Calculated properties

Task: estimate the DFT-r2SCAN result for Mn in an interstitial position in MAX-phase Mo$_2$GaC.
Answer: effective volume of one added manganese atom 10.7 Å3 and change in total magnetic moment of the cell on adding one Mn atom 2.77 Bohr magnetons

Task: estimate the DFT-r2SCAN result for interstitial Mn in ZrNi2Si2 in I4/mmm (remark: with one Ni atom pushed out of its site).
Answer: effective volume of one added manganese atom 18.7 Å3

Task: estimate the r²SCAN+rVV10 result for interstitial Mn in In4As3P in Pmm2 (remark: with one In atom pushed out of its site).
Answer: effective volume of one added manganese atom 17.0 Å3